First-principles data

Task: estimate the HSE06 on r²SCAN geometries result for an O atom (bonded to 1 In and 3 Zn at 1.92 to 2.18 Å) in a-InZnO (In:Zn = 1:3) (quenched, defect-free, sample ID 1) (remark: such values missed their lab check; a learned potential made the glass).
Answer: C_Q(¹⁷O) 3.63 MHz

Q: What does scalar-relativistic r²SCAN give for an isolated pair of neutral O and Os atoms (lowest electronic state found, the interaction energy over the bare nuclei's repulsion) (remark: not checked against measurements; lacks spin-orbit coupling, which matters here)?
A: The screening function at r = 1.4 Å is -0.000478 and the screening function at r = 1.5 Å is -0.000806.

Q: What does PBE0-D3(BJ)//ωB97X-D3(BJ) give for the gas-phase ion-pair formation e⁻ + OiPr → Me2CO⁺ + H⁻ + e⁻ (parent molecule: isopropoxyl radical) (remark: not checked against measurements)?
A: The 0 K thermochemical threshold energy is 9.36 eV.

Task: estimate the HSE06 result for regular O site near the interface between amorphous InGaZnO4 and amorphous HfO2 on top of it (6.4 Å into the amorphous InGaZnO4 from interface 1, total charge +1, reaction: O-H → H on another O, sought towards the channel's middle) (remark: one path at one site in one model; not checked against measurements).
Answer: forward reaction barrier 0.03 eV, reverse energy barrier 0.35 eV and total-energy change from initial to final state -0.32 eV